Computed values

According to r2SCAN+rVV10, Au7Ag (Fm-3m) has a V/N of 17.2 Å3/atom.
At the r²SCAN level, rhombohedral ScFeO3 (R-3c, no. 167) shows a total magnetic moment per atom of 1.00 μ_B/atom.